DFT results

ZrTe₃O₈ in Ia3̄ by DFT (r2SCAN) => VB1–VB2 splitting 0.00 eV
HgCu₂I₄ in P4̄2m by r²SCAN+rVV10 => VB1–VB2 splitting 0.00 eV
C4H13Cl2N5O2 in C2/c by r²SCAN+rVV10 => VB1–VB2 splitting 0.08 eV
Li₃NaCs₂Sb₂ in Pm by r²SCAN+rVV10 => VB1–VB2 splitting 0.21 eV
Rb₄SiO₄ in C2/c by DFT (r2SCAN) => VB1–VB2 splitting 0.01 eV
YKAs₂O₇ in C2 by DFT (r2SCAN) => VB1–VB2 splitting 0.01 eV
AgCsBr₆ in P1̄ by r²SCAN+rVV10 => VB1–VB2 splitting 0.06 eV
NaK₃Te₂O₈ in P3̄m1 by DFT (r2SCAN) => VB1–VB2 splitting 0.05 eV